Calculations on monoclinic Ba2PtCu in #11 with OFR2 yield an average DOS within approximately ±0.2 eV of the Fermi level of 0.615 states/eV per atom.